Calculated properties

Sn at the Σ11 (113)[1-10] symmetric tilt grain boundary in bcc Mo (one solute atom per 0.99 nm²) was studied in RPBE (remark: only its sign in r2SCAN was checked against measurements), where its Rice-Wang embrittlement energy per solute atom, signed negative for embrittlers and positive for cohesion enhancers, solute not redistributed after cleavage equals -1.09 eV. W substituting for Al at the coincidence interface of Al-terminated θ-CuAl2(001) with Ti(0001) (solute coverage 1 atom per 1.08 nm², 3:15 coincidence cell, 15° rotation, Ti strained 0.1% and -3.6%) was studied in RPBE (remark: the same calculation in r2SCAN missed its lab check; an idealized interface, with no sites tried inside the Ti; the partner has distorted; the interface was relaxed in a higher electronic state; the conductor would break within itself first; the fracture surfaces are metastable), where its Rice-Wang strengthening energy per solute atom (positive = strengthening, negative = embrittling), solute remaining on the CuAl2 surface equals 0.97 eV. titanium substituted for aluminum at the symmetrical Σ11 (113)[1-10] tilt boundary in Al3Sc with the L1_2 structure (area per solute atom of 1.11 nm²) was studied in RPBE (remark: not checked against measurements), where its Rice-Wang embrittlement energy per solute atom, signed negative for embrittlers and positive for cohesion enhancers, solute not redistributed after cleavage equals 1.37 eV. Within RPBE, Ge at the Σ3 (112)[1-10] symmetric tilt grain boundary in fcc Rh (one solute atom per 0.71 nm²) (remark: only its sign in r2SCAN was checked against measurements) is found to have a Rice-Wang embrittlement energy per solute atom, signed negative for embrittlers and positive for cohesion enhancers, solute not redistributed after cleavage of -0.56 eV. Within RPBE, substitutional Cl on the Al sublattice at the Al3Sc(111)/N-terminated wurtzite AlN(000-1) coincidence interface (solute coverage 1 atom per 1.16 nm², 4:13 coincidence cell, 13.9° rotation, AlN strained 3.2% and 3.2%) (remark: the same calculation in r2SCAN missed its lab check; an idealized interface, with no sites tried inside the AlN; the conductor would break within itself first; the fracture surfaces are metastable; includes a transfer of charge that parted faces wouldn't have) is found to have a Rice-Wang strengthening energy per solute atom (positive = strengthening, negative = embrittling), solute remaining on the AlN surface of -0.45 eV. Within r2SCAN, substitutional Zr replacing Hf at the monoclinic HfO2 (100) twin boundary (charge state q = 0, one solute per 1.10 nm² of boundary) (remark: not checked against measurements) is found to have a Rice-Wang change in cleavage work per impurity atom (negative when embrittling), impurity at its minimum-energy site on either cleaved surface of -0.17 eV, a ΔW_sep per unit area with the solute on its preferred fracture surface, at the most stable site of -0.02 J/m² and a ΔE_seg,surf vs substitutional site in bulk HfO2, most stable site on either fracture surface, negative if bound of -0.18 eV. interstitial F at the Σ7 (321)[-111] symmetric tilt grain boundary in CsCl-type NiAl (one solute atom per 0.92 nm²) was studied in RPBE (remark: not checked against measurements), where its Rice-Wang embrittlement energy per solute atom, signed negative for embrittlers and positive for cohesion enhancers, solute not redistributed after cleavage equals -0.64 eV. Within r2SCAN, Al in place of W at the WSi2(110) (tetragonal) / TaN(0001) (WC-type, Ta-terminated) coincidence interface (solute coverage 1 atom per 0.71 nm², 4:9 coincidence cell, 0.2° rotation, TaN strained 3.1% and 2.3%) (remark: this method missed its lab check; an idealized interface, with no sites tried inside the TaN; the host has moments that may be an artifact; the conductor would break within itself first) is found to have a Rice-Wang strengthening energy per solute atom (positive = strengthening, negative = embrittling), solute remaining on the TaN surface of -0.81 eV and a ΔW_sep/A, solute on the TaN fracture surface of -0.18 J/m². Within PBEsol, interstitial H at the coherent interface of C54 TiSi2(001) with O-terminated α-quartz SiO2(0001) (one solute atom in 0.59 nm², cells matched 1:1 at the surfaces, in-plane twist 0.1°, SiO2 strains -2.9% and -3.4%, abc setting ordered shortest to longest) (remark: the same calculation in r2SCAN missed its lab check; an idealized interface, with no sites tried inside the SiO2; the fracture surfaces are metastable; the conductor would break within itself first; the bare oxygen-rich face may have a lower form) is found to have a Rice-Wang strengthening energy per solute atom (positive = strengthening, negative = embrittling), solute remaining on the TiSi2 surface of -1.07 eV. Mn substituting for Co at the coincidence interface of Si-terminated CoSi2(111) with two sheets of graphene (one solute atom per 1.10 nm², matched at 3:7 surface cells, rotated by 10.9°, graphene strained by 0.1% and 0.1%) was studied in rev-vdW-DF2 (remark: the same calculation in r2SCAN missed its lab check; an idealized interface, with no sites tried inside the graphene), where its Rice-Wang strengthening energy per solute atom (positive = strengthening, negative = embrittling), solute remaining on the CoSi2 surface equals 0.01 eV. Within PBEsol, O at the Cu(111)/Mo(110) coincidence interface (solute coverage 1 atom per 1.11 nm², 10:8 coincidence cell, 5.3° rotation, Mo strained 0.3% and -1.7%) (remark: the same calculation in r2SCAN missed its lab check; an idealized interface, with no sites tried inside the Mo; the conductor would break within itself first) is found to have a Δ(2γ_int) per solute atom in the Rice-Wang model, solute on the Cu fracture surface (negative = embrittling) of -0.34 eV. interstitial B at the coincidence interface of tetragonal MoSi2(110) with bcc Ta(110) (one solute atom per 1.06 nm², matched at 3:7 surface cells, rotated by 24.7°, Ta strained by 1.4% and -3.1%) was studied in r2SCAN (remark: this method missed its lab check; an idealized interface, with no sites tried inside the Ta; the conductor would break within itself first), where its Rice-Wang strengthening energy per solute atom (positive = strengthening, negative = embrittling), solute remaining on the MoSi2 surface equals 0.69 eV and its ΔW_sep/A, solute on the MoSi2 fracture surface equals 0.10 J/m².